| Crystal | Symmetry | Case | Functional | Remark | Result |
|---|---|---|---|---|---|
| half-Heusler yttrium platinum antimonide(311) | - | outermost layer Y, subsurface Sb, from the bulk band edges | HSE06 | - | E_vac − E_CBM 2.08 eV |
| 211 MAX phase vanadium aluminum carbide | - | dilute-limit Hf incorporation | r2SCAN | it replaces V; with a chemical potential of -0.86 eV for the replaced atom | enthalpy of solution from the pure element -0.53 eV |
| BaSrRhZn | R3m | - | r2SCAN+rVV10 | - | vertical distance between the top and bottom atoms of a layer 4.00 angstrom; monolayer strain on release from the crystal 0.7 %; bulk interlayer spacing 8.20 angstrom; shortest distance between atoms in adjacent layers 4.81 angstrom |
| normal spinel magnesium orthotitanate | Fd-3m, No. 227 | Ti_Mg | r2SCAN with HSE06 band edges | further charges may be stable | emission FWHM at room temperature for hole capture in charge state +1 0.67 eV |